Computed values

| formula | symmetry | case | functional | result |
|---|---|---|---|---|
| Ti₅Se₄ | I4/m | substitutional tellurium on the selenium site, 1 in 12 | HSE06 | near-Fermi-level density of states (DOS, window half-width ≈ 0.4 eV) 0.540 states/eV per atom |
| Sc₅Sb₂P₂Se | C2/m | - | PET-OMat-S (machine-learned potential) | G_VRH 46.07 GPa; Young's modulus (Voigt–Reuss–Hill average) 115.5 GPa; highest Γ-point phonon frequency of the simulation cell 307.8 1/cm; E_mix (ref. Sc₅Sb₄Se and Sc₅P₄Se, both I4/m) 44.74 meV/atom; Poisson's ratio (Hill) 0.254; longitudinal sound velocity vl (polycrystalline) 5.484 km/s |